{"compound": "amorphous In-Ga-Zn-O (In:Ga:Zn = 1:3:6)", "system": "In atom (bonded to 4 O at 2.01 to 2.11 Å), defect-free, quenched sample 7", "method": "HSE06 on r2SCAN geometries", "remark": "such values missed their lab check, which had only other elements; a learned potential made the glass", "quadrupole coupling C_Q of ¹¹⁵In [MHz]": -290}
{"compound": "initially clean, unterminated 4H-SiC(11-20) after adsorbing 22.4 nm⁻² of H", "system": "1.07 nm² cell", "method": "r2SCAN+rVV10", "remark": "a rebuilt layer, which a real surface needn't reach", "mean Bader charge before the modification (surface C bonded to 1 H of the added atoms) [e]": -2.80, "mean Bader charge after the modification (surface C bonded to 1 H of the added atoms) [e]": -2.20, "mean length of the intact back bonds to Si before the modification (surface C bonded to 1 H of the added atoms) [Å]": 1.820, "mean length of the intact back bonds to Si after the modification (surface C bonded to 1 H of the added atoms) [Å]": 1.868}
{"compound": "amorphous SiO2 film surface carrying 4.1 fluorine atoms per nm²", "system": "ligand transfer F* + AlCl2(CH3) → Cl* + AlFCl(CH3), which hands Cl to a top Si atom (originally bonded to 3 O and 1 F), 1.45 nm² cell", "method": "ωB97M-V//r2SCAN+rVV10", "remark": "not checked against measurements; one patch of a glass that a learned potential made; the surface is metastable, as it has a lower form", "adsorption energy before reaction (negative if bound) [eV]": -0.87, "reaction energy (from the separated reactants to the separated products) [eV]": 0.30, "reaction energy (from the separated reactants to the adsorbed products, before desorption) [eV]": -0.77, "desorption energy of the gaseous product [eV]": 1.08}
{"compound": "a bilayer of H-MoSeTe (Se-Mo-Te from the bottom) on H-MoSeTe (Te-Mo-Se from the bottom) sliding from AbA BcB to AbA CaC stacking", "system": "sites lettered from the bottom, anions in capitals", "method": "r2SCAN+rVV10", "remark": "this method missed its lab check", "width of a shear domain wall (Frenkel-Kontorova model) [nm]": 3.71}
{"compound": "HfO2 (polar orthorhombic, No. 29) doped with Al and Mo on 6.25% and 3.12% of the cation sites respectively", "system": "stress-free, one quasi-random Hf29Al2MoO64 cell, single domain, axis 1 the long one and 3 along the polarization as counted from fluorite", "method": "r2SCAN+rVV10", "remark": "not checked against measurements", "elastic constant C44 [GPa]": 91, "elastic constant C55 [GPa]": 79, "elastic constant C66 [GPa]": 122}
{"compound": "protonolysis reaction HfH3Cl(g) + H2(g) → HfH4(g) + HCl(g)", "method": "collision-limit rate theory on CCSD(T)//ωB97X-D3(BJ)", "remark": "the same calculation in ωB97M-V missed its lab check on rates; no saddle was found, and the real rate may be far lower", "log10 of an upper bound on the rate constant in cm³ molecule⁻¹ s⁻¹ (100 °C, high-pressure limit)": -39.2, "log10 of an upper bound on the rate constant in cm³ molecule⁻¹ s⁻¹ (200 °C, high-pressure limit)": -32.8, "log10 of an upper bound on the rate constant in cm³ molecule⁻¹ s⁻¹ (300 °C, high-pressure limit)": -28.6, "log10 of an upper bound on the rate constant in cm³ molecule⁻¹ s⁻¹ (400 °C, high-pressure limit)": -25.7}
{"compound": "m-HfO2(-111) fluorinated to 18.3 F per nm²", "system": "ligand transfer F* + SiCl(CH3)3 → Cl* + SiF(CH3)3, which hands Cl to a top Hf atom (originally bonded to 5 F and 3 O), 1.31 nm² cell", "method": "RPBE//r2SCAN+rVV10", "remark": "not checked against measurements; a surface atom is also pulled from its site; the product has a lower form; the starting site has a lower form; the surface is metastable, as it has a lower form", "reaction energy (from the separated reactants to the separated products) [eV]": -0.73, "desorption energy of the gaseous product [eV]": -1.25}
{"compound": "GaN in the NaCl (B1) structure containing 4.17% magnesium and 2.08% tantalum on the metal sites", "system": "stress-free, one quasi-random Ga45Mg2TaN48 cell", "method": "DFT-LDA", "remark": "the same calculation in HSE06 missed its lab check", "computed band gap (counting any defect levels) [eV]": 0.59}